We ran DFT-r2SCAN on an O atom (bonded to 2 Ga and 1 Zn at 1.84 to 1.92 Å) in amorphous gallium zinc oxide with an atomic Ga:Zn ratio of 5:1 (defect-free, quenched sample 4) (remark: such values missed their lab check; a learned potential made the glass) and found that its quadrupole coupling C_Q of ¹⁷O is 5.80 MHz and its field-gradient asymmetry η is 0.37.

When the band of the O-H stretch of hydrogen-bonded OH bonded to Si (one mode per cell) at the reacting site after the step O-HfCl3* + tBuOH → O-HfCl2(OtBu)* + HCl (earlier: HfCl4 binds at O-H and loses Cl as HCl) on OH-terminated α-cristobalite SiO₂(101) with 4.9 single Si-OH groups per nm² (1.6 nm² cell) is calculated with rev-vdW-DF2 (remark: not checked against measurements; the product may have lower forms), the infrared intensity (per cell, field normal to the surface) is 240 km/mol.

When As on Ge's site next to Sb on Ge's site in diamond-cubic Ge [Fd-3m] (at the measured lattice, charge 0, atom: Sb with 3 Ge at 2.62 to 2.63 Å, part of the defect) is calculated with r2SCAN ΔSCF (remark: such values missed their lab check, which had only other elements; one k-point can split like atoms by about 0.3 eV), the core-level Sb 3d binding-energy shift (relative to Sb on Ge's site at charge +1) is -0.93 eV, the initial-state part of the Sb 3d shift (relative to Sb on Ge's site at charge +1) is -0.97 eV and the final-state (screening) part of the Sb 3d shift (relative to Sb on Ge's site at charge +1) is 0.04 eV.

When a missing In atom near the Al₂O₃/InP(001) interface, In-terminated on the InP side (3.5 Å into the InP from interface 1, the upper cation-terminated (001) face of InP against Al2O3, at a site bonded to 4 P) is calculated with DFT-HSE06 (remark: one site in one model; the defect moves or rebonds away from this site; includes a wider rearrangement of the stack; this method missed its lab check), the effective correlation energy U (charge 0) is 0.10 eV and the effective correlation energy U (charge -1) is 0.34 eV.